Task: estimate the DFT-HSE06 result for an O vacancy with added 2 F near the interface of amorphous SiO2 on amorphous InGaZnO4 (model 2) (0.4 Å into the amorphous SiO2 from interface 1) (remark: one site in one model; includes a wider rearrangement of the stack; not checked against measurements).
Answer: binding energy (positive if bound) relative to 2 free F atoms (charge 0 before and after) 9.43 eV, binding energy (positive if bound) relative to 2 free F atoms (Fermi level at the VBM of amorphous InGaZnO4) 6.33 eV, binding energy (positive if bound) relative to 2 free F atoms (Fermi level at mid-gap of amorphous InGaZnO4) 8.95 eV and binding energy (positive if bound) relative to 2 free F atoms (Fermi level at the CBM of amorphous InGaZnO4) 9.43 eV